Computed values

Formula  Symmetry  Method  Remark  Magnetization M [Bohr magnetons per atom]
Ba5NiCuAg3  #36  DFT (r2SCAN)  -  0.0
lanthanum tungsten nitride  #46  DFT (r2SCAN)  -  0.0
elpasolite Cs2NaLaCl6  Fm-3m  r2SCAN+rVV10  -  0.0
HfNiP  Pnma  DFT (r2SCAN)  -  0.0
Sr3SnS  #62  DFT (r2SCAN)  -  0.0
Pd5CdP  #123  DFT (r2SCAN)  -  0.0
TlOBr  #59  r2SCAN+rVV10  -  0.0
BaHfCo4Si4  P4/mmm  DFT (r2SCAN)  -  0.0
LaNi2ThN4  #121  DFT-PBEsol  -  0.0
YGaI  #164  vdW-DF3-opt2  -  0.0
In2CrGeO8  #38  DFT-PBE  -  0.0
ThBe2  #191  DFT (r2SCAN)  -  0.0
PrAgAl3  #107  DFT (r2SCAN)  4f moments left out  0.0
Ba2Ni2Ga3Al  #8  DFT (r2SCAN)  -  0.0
CaAg  #63  DFT (r2SCAN)  -  0.0
titanium aluminium carbide 312 MAX phase  -  DFT (r2SCAN)  -  0.0
Sr3CaTiO6  R-3c  DFT (r2SCAN)  -  0.0
TlPb2Cl7  #12  r2SCAN+rVV10  -  0.0
Mg5SiAs2  #166  DFT (r2SCAN)  -  0.0
Ba2NiNbO6  #225  DFT (r2SCAN)  -  0.1
ZrTi4Te4  #87  DFT (LDA)  -  0.0
rock-salt yttrium monoselenide  -  r2SCAN+rVV10  -  0.0
SnICl  #186  DFT (r2SCAN)  -  0.0
bismuth thiochloride  #166  r2SCAN+rVV10  -  0.0